compound; symmetry; functional; total magnetic moment per atom [μB/atom]
tetragonal Rb3RhH4; I4/mmm; DFT-r2SCAN; 0.00
Zr5MnGe3; P-62m; DFT-r2SCAN; 0.00
orthorhombic Au2As2O7; Imm2; DFT-r2SCAN; 0.00
orthorhombic GdCoC2; Amm2; DFT-r2SCAN; 1.75
monoclinic YAlMoO6; P21; DFT-PBE; 0.00
tetragonal Ruddlesden–Popper Ca3Mn2O7; -; r²SCAN+U; 0.00
orthorhombic Sr2FeVO6; Cmmm; r²SCAN+U; 0.00
monoclinic LiBe2(BO3)F2; C2; r²SCAN+rVV10; 0.00
cubic lithium orthovanadate; P-43n; DFT-r2SCAN; 0.00
Y2PBr2; P-3m1; r²SCAN+rVV10; 0.00
tetragonal BaBi2O2F4; I4/mmm; DFT-r2SCAN; 0.00
La3Re2O10; C2/m; DFT-PBE; 0.00
cubic GaNb4Se8; F-43m; DFT-PBE; 0.00
cubic thallium calcium chloride; Pm-3m; DFT-r2SCAN; 0.00
orthorhombic MnCo2H3; Immm; DFT-r2SCAN; 0.00
monoclinic AlWO4; C2/m; DFT-r2SCAN; 0.00